ωB97M-V/C-PCM//B3LYP-D4 gives the aqueous reaction HF + Si(OH)3(Si(OH)3) → SiH(OH)3 + SiF(OH)3 (undissociated molecules at 1 mol/L in pure water, no explicit solvent) (remark: checked against only a few measurements) a Gibbs free energy of reaction at 25 °C of -179.1 kJ/mol. ωB97M-V/SMD//B3LYP-D4 gives the aqueous reaction H2O2 + Sc(OH)2(NHScF2(H2O))(H2O) → ScF2(OOH)(H2O) + Sc(OH)2(NH2)(H2O) (undissociated molecules at 1 mol/L in pure water, no explicit solvent) (remark: checked against only a few measurements) a Gibbs free energy of reaction at 25 °C of -63.2 kJ/mol and a reaction energy (electronic, no ZPE or thermal corrections) of -56.8 kJ/mol. DLPNO-CCSD(T)/CBS//B3LYP-D4 plus ωB97M-V/SMD solvation predicts that the reaction of HF with Si(OH)2(OSiH3)(CH2NH2) in water to give SiF(OH)2(CH2NH2) and SiH3(OH) (undissociated molecules at 1 mol/L in pure water, no explicit solvent) (remark: checked against only a few measurements; the continuum hydrates HF too weakly) has a Gibbs free energy of reaction at 25 °C of -29.2 kJ/mol. LC-ωPBE-D3(BJ)/SMD//B3LYP-D4 gives the aqueous reaction H2O2 + H16GeOSi9 (SMILES O[Si]12[SiH2][SiH]3[SiH2][SiH]([SiH2][SiH]([SiH2]3)[GeH2]1)[SiH2]2) → H2O + H16GeO2Si9 (SMILES O[Si]12[O][GeH2][SiH]3[SiH2][SiH]([SiH2][SiH]([SiH2]3)[SiH2]1)[SiH2]2) (undissociated molecules at 1 mol/L in pure water, no explicit solvent) (remark: checked against only a few measurements) a Gibbs free energy of reaction at 25 °C of -418.4 kJ/mol.